crystal; symmetry; case; method; result
Sn2VSe6; #148; freestanding sheet, 1-layer; rev-vdW-DF2; work function 6.01 eV
Ni6TaHf; #187; -; r²SCAN+rVV10; density of states within about 0.4 eV of the Fermi level 0.430 states/eV per atom